Computed values

formula, space group, case, experiment, functional, electron affinity [eV]
SnPtSe4, P2/c, "free-standing 2D crystal, 2-layer slab", -, DFT-LDA, 5.05
GaAlNP(11-20) surface, P3m1, 5.2 Å thick layer, -, DFT-LDA, 4.35
SrCaSi(010) surface, Pnma, 7.3 Å thick layer, -, GGA-PBEsol, 2.92
monoclinic silver(I) carbonate(001) surface, -, 4.9 Å thick layer, -, GGA-PBE, 4.32
CaZrNP(11-20) surface, R3m, 3.5 Å thick layer, -, GGA-PBE, 2.72
chalcopyrite copper indium diselenide(110) surface, -, 6.1 Å thick layer, CuInSe2 (I-42d): electron affinity = 4.58 eV, GGA-PBEsol, 4.54
ordered Mg0.25Cd0.25Zn0.5O(010) surface, Cm, 8.3 Å thick layer, -, GGA-PBEsol, 4.43
gray tin (tin), -, "(110) surface, film thickness: 11.8 Å, termination: H", -, r2SCAN+SOC, 4.31
tin(IV) sulfide (SnS2), I-42d, "(110) surface, 10.9 Å thick layer", "SnS2 (P-3m1): electron affinity = 4.16 eV (single crystal, 300 K, slight surface contamination, possible band bending, XPS and IPES)", HSE06@PBE, 4.80
rutile TiO2, P42/mnm, "(100) surface, 6.9 Å film", "TiO2 (rutile, P42/mnm): electron affinity = 3.9 eV (approximate)", GGA-PBE, 5.71
silicon dioxide (SiO2), P2_1, "(100) surface, 4.4 Å thick layer", "SiO2 (amorphous): electron affinity = 0.9 eV (300 K, approximate)", GGA-PBEsol, 2.88
InGa4P5, R3m, "(11-20) surface, 3.9 Å film", -, GGA-PBEsol, 3.79
H2NiO2, P-3m1, "sheet, 3 layers", -, DFT-LDA, 1.30
cuprite-type silver(I) oxide(111) surface, Pn-3m, 8.0 Å thick layer, -, DFT-LDA, 4.76
ordered Ga0.5Sc0.5N(11-20) surface, R3m, 6.6 Å thick layer, -, GGA-PBEsol, 2.62
ordered Ge0.125Si0.875(010) surface, Cmm2, "film thickness: 19.0 Å, termination: H", -, DFT-LDA, 4.15
zirconium dioxide (ZrO2), -, "thin film exposing the (100) face, with a thickness of about 7 Å", -, r²SCAN, 2.16
Al3P2As(11-20) surface, P3m1, 3.9 Å thick layer, -, r²SCAN, 3.69
ordered ZnS0.25Se0.5Te0.25(11-20) surface, P3m1, 10.2 Å thick layer, -, r2SCAN+rVV10, 3.64
Hf2ZrS6, -, sheet, -, GGA-PBEsol, 5.25
tetragonal bismuth oxide iodide, -, "free-standing 2D crystal, 2-layer slab", -, PBE+D3, 4.63
Cs2GeCl6, Fm-3m, "(111) surface, 5.9 Å film", -, GGA-PBEsol, 4.10
lead(II) selenide (PbSe), -, "thin film exposing the (001) face, around 9 angstroms thick, outermost lead swapped out for magnesium", -, revPBE, 4.57
ordered PbSe0.5Te0.5(010) surface, Pmc2_1, 15.0 Å thick layer, -, GGA-PBEsol, 3.46